At the SevenNet-0 (machine-learned potential) level, the neutral O vacancy (site 3 of 4) in BaSrTi2O6 in Cm (30-atom supercell, referenced to the pure elements) shows a defect formation energy of 4.94 eV.
At the PBE+D4 level, the neutral Ag vacancy in cuprite-type Ag2O (48-atom supercell, Ag-rich conditions) (remark: doubtful: it includes the strain energy of another functional's geometry) shows a defect formation energy of -0.20 eV.
According to PBE+D3(BJ), a sheet of In3Ga3Se4Te2 in Cm (2 layers) (remark: doubtful) has an ionization energy of 5.30 eV.
According to PBE, Ta2O5 in Cmmm (remark: doubtful: it includes the strain energy of another functional's geometry) has an energy of formation of -2.94 eV/atom. In experiments on Ta2O5 (phase not stated), the formation enthalpy is -488.8 kcal/mol (298 K, combustion calorimetry).
At the MACE-MPA-0 (machine-learned potential) level, Hf4TiSnSi2O16 in P-4m2 shows an energy of formation of -3.13 eV/atom.
At the PBE level, PtNiAlAs in Pmn21 shows a calculated band gap of 0.00 eV.
At the SCAN level, ordered Ta0.25Nb0.75P in C2 (remark: doubtful) shows a calculated gap between filled and empty levels of 0.138 eV.
According to EAM (force field), the (001) surface of TiCu2 in Cmcm (10.9 Å film) has a surface energy of 1.56 J/m2.
At the PBEsol level, the W2MoSi6 (100) surface in C2/m (slab thickness = 11.8 Å) (remark: doubtful: it includes the strain energy of another functional's geometry) shows a surface energy of 2.77 J/m2.
According to HSE06@PBE, the CsTlClBr (110) surface in P4mm (slab thickness = 13.7 Å) has an ionization energy of 5.77 eV.
According to LDA, neutral antisite Al on the P sublattice (site 1 of 2) in Al3AsP2 in P3m1 (24-atom supercell, referenced to the pure elements) (remark: doubtful: it includes the strain energy of another functional's geometry) has a defect formation energy of 3.78 eV.
According to LDA+SOC, InGa3TeSeS2 in P3m1 (remark: doubtful: it includes the strain energy of another functional's geometry) has an energy of mixing from In4TeSeS2 and Ga4TeSeS2 in the P3m1 structure of 4.733 meV/atom.
According to optB86b-vdW, the (11-20) surface of alpha-NaAlO2 in R-3m (7.2 Å film) has an ionization energy of 5.01 eV.
According to PBEsol, Cd2In3GaS8 in C2 has a hole mass (harmonic mean over directions) of 0.437 m_e and an energy of mixing from CdIn2S4 and CdGa2S4 in the Ama2 structure of 2.471 meV/atom.
At the SevenNet-0 (machine-learned potential) level, CdMgAl2Ga2O8 in Imm2 shows a volume of 10.8 Å³/atom.
According to PBE, a neutral Li interstitial defect in TiSiN2O in Cc (30 atoms/cell) has a largest shift of a host atom of 0.301 Å.